DFT results

titanium disilicide (space group P6₂22), C40-type, [21̄1̄0] tensile loading, transverse and shear stresses relaxed; DFT-PBEsol (remark: not checked against measurements); engineering tensile strain at peak stress 16.1 %
α-cristobalite SiO₂(101) surface with 4.9 single silanols/nm², etch step (*O)2(*S)SiF + HF(g) + NH3(g) → (*O)2SiF2 + *SH + NH3(g) (HF breaking the Si-S back bond, with NH3 as the proton's relay; S in place of one of the site's O neighbours), 1.63 nm² slab model; RPBE//r2SCAN+rVV10 (remark: not checked against measurements; a proton is already shared or passed in the adsorbed state); coadsorption energy E_coads of both reactant molecules (negative = bound) -0.92 eV
Al(N(CH₃)₂)* + H* → Al* + HN(CH₃)₂* at the Al-terminated NiAl(100) surface; harmonic transition-state theory on rev-vdW-DF2 (remark: this method missed its lab check on barriers; the saddle is only one stage's, and another may be higher; DFT didn't follow the whole path); base-10 logarithm of the per-site forward rate constant in s⁻¹ at 200 °C and unit coverages -0.7; base-10 logarithm of the per-site forward rate constant in s⁻¹ at 300 °C and unit coverages 1.9; base-10 logarithm of the per-site forward rate constant in s⁻¹ at 400 °C and unit coverages 3.7; log10 of the reverse rate constant in s⁻¹ at 300 °C, per site at unit coverages 4.6
beta-gallium(III) oxide (space group C2/m), Ca_Ga–Hᵢ center, net charge 0, at the Ga lattice position having 6 O atoms 1.94 to 2.07 Å away; DFT-r2SCAN; net atomic charge from Bader analysis for one O atom 3.8 Å from the center of the defect -1.32 e
amorphous 1:1:2 indium-gallium-zinc oxide, O atom (neighbours Ga at 1.91 Å (which has 4 O), Ga at 1.94 Å (4 O), Zn at 1.95 Å (4 O)), sample 6, generated by quenching, no defect introduced, smeared by 1 eV, energy axis anchored to the peak position measured for ZnO; r2SCAN with a full core hole (remark: not checked against measurements; a learned potential made the glass); absolute height of the 1st of 4 peaks in the oxygen K-edge absorption spectrum 1.27 Mb; peak absorption cross section at the oxygen K edge (2nd peak out of 4) 0.94 Mb; σ_abs at the 3rd of 4 O K-edge peaks 0.72 Mb; oxygen K-edge X-ray absorption cross section at peak 4 of 4 0.47 Mb
V_Si + 3 H near the SiO₂/Si₀.₇₅Ge₀.₂₅(001) interface, Si₀.₇₅Ge₀.₂₅ strained to the Si lattice, z = 3.5 Å into Si₀.₇₅Ge₀.₂₅, with z = 0 at interface 1; DFT-r2SCAN (remark: one site in one model; this method missed its lab check); Si-H bond length, charge state 0 1.484 angstrom; harmonic Si-H stretch frequency at charge 0 2187 cm^-1; anharmonic Si–H stretching frequency, charge state 0 2099 cm^-1; Si-D stretch frequency in the harmonic approximation, charge state 0 1573 cm^-1; anharmonic Si-D stretching frequency, charge state 0 1529 cm^-1
Ga-site-doped GaN (P63mc, [Y]/([Y]+[Ga]) = 6.25%, N_Y = 2.7×10²¹ cm⁻³), without spin-orbit coupling, periodic arrangement of neutral dopant atoms, undoped bulk r2SCAN cell dimensions; TASK on r2SCAN geometries (remark: the same calculation in HSE06 missed its lab check); calculated doped-minus-undoped band gap difference using the host-like band edges 0.158 eV
scission of surface-bound Mo(PF₃)₆ into surface-bound Mo(PF₃)₅ and PF₃ on Mo(110) predosed with H to 4.6 atoms/nm², lateral cell area: 1.75 nm²; RPBE//rev-vdW-DF2 (remark: a ligand is bound by another atom than usual; only an estimate, as no saddle converged; the reactant is unbound in this method, so this means little); forward barrier Ea,fwd, referenced to the adsorbed reactant 0.52 eV
elementary step CH₃CH(CH₃)OH* → CH₃CH(CH₃)O* + H* on Rh(111) precovered with 1.9 cyclopentadienyl groups per nm², lateral cell area: 1.57 nm²; harmonic transition-state theory on optB88-vdW//rev-vdW-DF2 (remark: the same calculation in rev-vdW-DF2 missed its lab check on clean surfaces' barriers; any barrier to entering the layer is left out; may be too fast, as any rise to the separated fragments isn't counted); log10(sr) at 300 °C, with sr the reactive sticking coefficient without blocking by the layer -0.9
clean InP(110) slab, surface P atom (bonded to 3 In, and to C of the adsorbate; 0.2 Å below the adsorbate-free surface's top heavy atom) beside intact adsorbed hexafluoroacetylacetone (enol), coverage = 0.68/nm2; HSE06 ΔSCF on r2SCAN+rVV10 geometries (remark: its lab check passed, but had no case like this); P 2p3/2 BE (vs. E_vac of the adsorbate-free surface, one-point calibration to experiment) 134.22 eV; ΔBE(P 2p3/2) vs. the substrate peak 0.88 eV
bixbyite-phase In₂O₃(111) after hydroxylation, with 3.4 OH/nm² in bridging positions, C atom (in C4H13N2OSn; bonded to 3 H and N; one of 4 alike) of the adsorbed product of the step O-Sn(NMe2)3* + H2O → O-Sn(NMe2)2(OH)* + HNMe2 (earlier: Sn(NMe2)4 binds at O-H and loses NMe2 as HNMe2), coverage = 0.56/nm2; r2SCAN ΔSCF on r2SCAN+rVV10 geometries (remark: its lab check passed, but had no case like this; the product may have lower forms); C 1s BE (vs. E_vac of the adsorbate-free surface, one-point calibration to experiment) 289.73 eV
AlCl₃(ads) → AlCl₂(ads) + Cl(ads) on Al-terminated RuAl(100) at an Cl precoverage of 5.6 nm⁻², lateral cell area: 1.07 nm²; rev-vdW-DF2 (remark: this method missed its lab check on clean surfaces' barriers; the saddle has no imaginary mode on a rigid slab; the search may have missed a lower arrangement of the layer; the clean surface's value is doubtful); transition-state destabilisation relative to the clean surface, both energies referenced to the gas (positive = less stable) 0.49 eV
amorphous ZrF₄, reaction Zr(C2H5)3* + F* + Zn(C2H5)2(g) → Zr(C2H5)4* + ZnF(C2H5)(g) at a top Zr atom (originally bonded to 6 F), A = 1.39 nm² per surface cell; RPBE//r2SCAN+rVV10 (remark: not checked against measurements; one site of one small amorphous model); reaction energy of ligand uptake 2.06 eV
decomposition of surface-bound CH₃CH₂I to surface-bound C₂H₅ and I on Ir(111) already carrying 4.8 I adatoms per nm², lateral cell area: 1.03 nm²; harmonic transition-state theory on optB88-vdW//rev-vdW-DF2 (remark: the same calculation in rev-vdW-DF2 missed its lab check on clean surfaces' barriers; any barrier to entering the layer is left out; further bonds break past the saddle); log10(sr) at 300 °C, with sr the reactive sticking coefficient without blocking by the layer -0.8
clean (111) surface of bixbyite Y₂O₃, reaction YCl3(en)* + 3 H* (on O) → Y vacancy holding 3 H + YCl3(en)(g) (en = ethylenediamine) at a top Y atom (originally bonded to 5 O), A = 1.94 nm² per surface cell; r2SCAN+rVV10 (remark: not checked against measurements; a state may be metastable); desorption energy (E_des) of the etch product 6.25 eV
reaction Ru(chd)(CO)3* → Ru(CO)3* + chd* on Ru(10-15) precovered with 5.9 NH per nm², 1.69 nm² cell, chd: 1,3-cyclohexadiene; rev-vdW-DF2 (remark: this method missed its lab check on clean surfaces' barriers; the layer rearranges into a higher form than its reference, and a lower one may exist; the search may have missed a lower arrangement of the layer; DFT didn't follow the whole path); transition-state energy referenced to the vapour-phase reactant -1.32 eV
otherwise hydrogen-passivated Si₀.₅Ge₀.₅(001)-2×1 surface, band of the antisymmetric deformation of GeH3 bonded to Si (4 modes per cell) at the reacting site after the step Ge2H6(g) → GeH3* + GeH3* (at the two atoms of one dimer (bare Si and bare Si)), A_cell = 2.5 nm²; rev-vdW-DF2 (remark: not checked against measurements; the product may have lower forms); surface-normal component of the infrared intensity per cell 2.9 km/mol
wurtzite beryllium oxide, Va_Be-mediated Ca_Be diffusion, path: the lowest for long-range travel within one plane, charge -2; DFT-r2SCAN (remark: a rival form or path lies close; not checked against measurements); lowest eigenvalue of the saddle-point elastic dipole tensor relative to the orientation-averaged ground state (positive for lattice expansion) -5.8 eV; intermediate principal value of the saddle-point elastic dipole tensor relative to the orientation-averaged ground state (positive = expansive) 6.2 eV; largest principal value of the saddle-point elastic dipole tensor relative to the orientationally averaged ground-state dipole tensor (positive for lattice expansion) 7.2 eV
hydroxylated α-Al₂O₃(0001) surface with 15.3 bridging OH groups per nm², C atom (in C5H5Ni; bonded to H, 2 C and Ni; one of 5 alike) of the adsorbed product of the step O-H* + NiCp2 → O-Ni(C5H5)* + CpH, coverage = 0.73/nm2; PBEsol ΔSCF on r2SCAN+rVV10 geometries (remark: its lab check passed, but had no case like this; the product may have lower forms); C 1s BE (vs. E_vac of the adsorbate-free surface, one-point calibration to experiment) 288.62 eV
Ge (Fd-3m) with Ti on 3.12% of the Ge sites (1.4×10²¹ cm⁻³), periodic array of neutral dopants, at the undoped r2SCAN lattice, no spin-orbit coupling, conduction band edge taken at L; HSE06 on r2SCAN geometries (remark: not checked against measurements; other states lie between the host-like edges); calculated doped-supercell band gap (filled to empty bands, sampled k-points) 0.970 eV
pristine Si(100) in the p(2×2) asymmetric-dimer structure, band of the Si-N stretch of N bonded to two C and Si (mixed with the N-C stretch of CH3 bonded to N; one mode per cell) at the reacting site after the step Hf(NEtMe)4 → Hf(NEtMe)3* + NEtMe*, A_cell = 1.2 nm²; rev-vdW-DF2 (remark: the product may have lower forms); harm. freq. 651 cm^-1
HfO2 (space group Pca21), N on O's site next to Ti on Hf's site, charge +1, at a 3-fold site of O, C1 symmetry, local vibrational mode: the only one, mainly a stretch of O-N; PBEsol at r2SCAN's lattice (remark: its lab check passed, but had no case like this; may lie within the host's longitudinal optical band); harm. freq. 841 cm^-1
tetragonal ZrO₂:Ge,Ce (P42/nmc, 3.12% Ge and 3.12% Ce relative to all cations), stress-free, Zr₃₀GeCeO₆₄ SQS supercell, one configuration; r2SCAN+rVV10; ECN of O 3.2; average bond length of O 2.135 angstrom
single Ti atom adsorbed on W(100); transition-state theory on RPBE with r2SCAN+rVV10's prefactor (remark: the same calculation in r2SCAN+rVV10 missed its lab check on barriers); rate constant k_hop(25 °C) per path, easiest direction 1.3e-06 s⁻¹; rate constant k_hop(100 °C) per path, easiest direction 0.0073 s⁻¹; rate constant k_hop(250 °C) per path, easiest direction 140 s⁻¹; rate constant k_hop(400 °C) per path, easiest direction 32000 s⁻¹